Crystal  System  Theory  Center-to-ligand Ga-H separation [angstrom]  Ga–N distance [angstrom]  Angle subtended at Ga by two H atoms [deg]  Smallest H–Ga–N valence angle [deg]  Maximum H-Ga-N angle [deg]
gaseous GaH2(hmds)  name: (bis(trimethylsilyl)amido)dihydridogallium  ωB97X-D3(BJ)  1.560  1.837  122  118  120